{"compound": "Ag2Cu7 (11-20)", "space_group": "R-3", "system": "9.1-Å-thick slab", "method": "HSE06", "remark": "doubtful: it includes the strain energy of another functional's geometry", "E_surf [J/m2]": 1.2}
{"compound": "Ge2NiPd2Ru (001)", "space_group": "P4_2/nmc", "system": "19.1-Å-thick slab", "method": "PBEsol", "E_surf [J/m2]": 1.4}
{"compound": "C2HfN2Nb3 (010)", "space_group": "Cm", "system": "4.6-Å-thick slab", "method": "HSE06", "remark": "doubtful: it includes the strain energy of another functional's geometry", "E_surf [J/m2]": 3.1}
{"compound": "GeNbPt (11-20)", "space_group": "P-6m2", "system": "10.8-Å-thick slab", "method": "LDA", "remark": "doubtful: it includes the strain energy of another functional's geometry", "E_surf [J/m2]": 1.9}
{"compound": "Sc4RhGa3", "space_group": "P4/mmm", "system": "(110) surface, 11.6 Å film", "method": "optB88-vdW", "remark": "doubtful: it includes the strain energy of another functional's geometry", "E_surf [J/m2]": 1.4}
{"compound": "La2Sr (10-10)", "space_group": "P-3m1", "system": "6.6-Å-thick slab", "method": "r2SCAN+SOC", "remark": "doubtful: it includes the strain energy of another functional's geometry", "E_surf [J/m2]": 0.7}
{"compound": "Mo2AsS2", "space_group": "P21/m", "system": "(010) surface, 9.5 Å film", "method": "MS-PBEl", "remark": "doubtful: it includes the strain energy of another functional's geometry", "E_surf [J/m2]": 1.1}
{"compound": "CrIrNi (010)", "space_group": "P2_1/m", "system": "10.4-Å-thick slab", "method": "PET-OMat-S (machine-learned potential)", "E_surf [J/m2]": 2.4}
{"compound": "HNa2PZn (100)", "space_group": "P2_1/m", "system": "6.0-Å-thick slab", "method": "r2SCAN+rVV10", "E_surf [J/m2]": 0.4}
{"compound": "AlInSe2 (010)", "space_group": "C2/c", "system": "12.1-Å-thick slab", "method": "r2SCAN+rVV10", "E_surf [J/m2]": 0.3}
{"compound": "Ga2La3Ni4 (010)", "space_group": "C2/m", "system": "8.4-Å-thick slab", "method": "PET-OMat-S (machine-learned potential)", "E_surf [J/m2]": 1.1}
{"compound": "CuGe2PdSr (100)", "space_group": "I-4m2", "system": "6.5-Å-thick slab", "method": "PET-OMAD-S (machine-learned potential)", "E_surf [J/m2]": 1.0}
{"compound": "YCo2Si2", "space_group": "I4/mmm", "system": "(100) surface, 5.7 Å film", "method": "MS-B86bl", "remark": "doubtful: it includes the strain energy of another functional's geometry", "E_surf [J/m2]": 2.3}
{"compound": "In2AsSb", "space_group": "C2/m", "system": "(100) surface, 13.5 Å film", "method": "PBEsol", "E_surf [J/m2]": 0.7}
{"compound": "AuOP2Y2 (110)", "space_group": "C2/m", "system": "7.7-Å-thick slab", "method": "r2SCAN", "E_surf [J/m2]": 1.2}
{"compound": "Co3Ni2Pd (110)", "space_group": "P4/mmm", "system": "7.1-Å-thick slab", "method": "PET-OMat-S (machine-learned potential)", "E_surf [J/m2]": 2.1}
{"compound": "Al2O7Si2 (010)", "space_group": "P2_1/c", "system": "14.0-Å-thick slab", "method": "r2SCAN", "E_surf [J/m2]": 1.2}
{"compound": "SrRhZn", "space_group": "P4/nmm", "system": "(100) surface, 6.7 Å film", "method": "PET-OMAD-S (machine-learned potential)", "E_surf [J/m2]": 0.9}
{"compound": "Al3Co2Ti (110)", "space_group": "P4/mmm", "system": "7.9-Å-thick slab", "method": "MACE-MPA-0 (machine-learned potential)", "E_surf [J/m2]": 1.9}
{"compound": "AlCu2Ni (100)", "space_group": "I4/mmm", "system": "7.0-Å-thick slab", "method": "LDA", "remark": "doubtful: it includes the strain energy of another functional's geometry", "E_surf [J/m2]": 2.1}
{"compound": "K2HOBr", "space_group": "P21/m", "system": "(100) surface, 19.0 Å film", "method": "PBEsol", "E_surf [J/m2]": 0.2}
{"compound": "HfPd6Zn5 (010)", "space_group": "Cmmm", "system": "18.1-Å-thick slab", "method": "rev-vdW-DF2", "remark": "doubtful: it includes the strain energy of another functional's geometry", "E_surf [J/m2]": 1.6}
{"compound": "Au2Lu2Sn (101)", "space_group": "P4_2/mnm", "system": "10.5-Å-thick slab", "method": "HISS", "remark": "doubtful: it includes the strain energy of another functional's geometry", "E_surf [J/m2]": 1.1}
{"compound": "Mg3HfAu4", "space_group": "P4/mmm", "system": "(110) surface, 4.6 Å film", "method": "PET-OMAD-S (machine-learned potential)", "E_surf [J/m2]": 1.0}
{"compound": "Se2TeY2 (100)", "space_group": "Immm", "system": "8.4-Å-thick slab", "method": "PBEsol", "E_surf [J/m2]": 0.8}
{"compound": "CuNb6Ni (100)", "space_group": "I4/mmm", "system": "9.3-Å-thick slab", "method": "SevenNet-l3i5 (machine-learned potential)", "E_surf [J/m2]": 1.7}
{"compound": "Ni3Fe", "space_group": "P4/nmm", "system": "(100) surface, 6.1 Å film", "method": "BLYP", "remark": "doubtful: it includes the strain energy of another functional's geometry", "E_surf [J/m2]": 2.0}
{"compound": "BiIn3Se (001)", "space_group": "P2_1/m", "system": "9.6-Å-thick slab", "method": "HSE06", "remark": "doubtful: it includes the strain energy of another functional's geometry", "E_surf [J/m2]": 0.4}
{"compound": "ZnGaSnSb3", "space_group": "Imm2", "system": "(010) surface, 8.9 Å film", "method": "PBEsol", "E_surf [J/m2]": 0.5}
{"compound": "MgScZr (001)", "space_group": "P4/nmm", "system": "13.4-Å-thick slab", "method": "HISS", "remark": "doubtful: it includes the strain energy of another functional's geometry", "E_surf [J/m2]": 1.6}
{"compound": "MgAg2Cu", "space_group": "I-4m2", "system": "(100) surface, 3.9 Å film", "method": "r2SCAN+rVV10", "E_surf [J/m2]": 1.2}
{"compound": "MoTa3W2 (100)", "space_group": "P2/m", "system": "11.2-Å-thick slab", "method": "vdW-DF3-opt2", "remark": "doubtful: it includes the strain energy of another functional's geometry", "E_surf [J/m2]": 3.5}